Task: estimate the rev-vdW-DF2 result for the step in which adsorbed AlH3Cl and adsorbed RuCl3 react to give adsorbed RuHCl3 and adsorbed AlH2Cl on Al-terminated RuAl(100) (remark: this method puts whole depositions too far uphill; a bond is so stretched that an adsorbate may be little more than its pieces).
Answer: ΔEr (each adsorbed species calculated separately) -0.23 eV

Q: What does r2SCAN give for a free-standing 0.67 nm thick (110) film of W (tungsten) (Im-3m) (3 atomic layers, with 7 N atoms/nm² adsorbed in an ordered layer on the top face, 300 K, current along [1-1-1], by projection on atomic spheres)?
A: The G_ads/G_total (ballistic, adsorbed N) is 4.0 %, the relative contribution of atomic layer 1 from the top to the ballistic conductance is 31.2 %, the relative contribution of atomic layer 2 from the top to the ballistic conductance is 22.5 % and the relative contribution of atomic layer 3 from the top to the ballistic conductance is 42.3 %.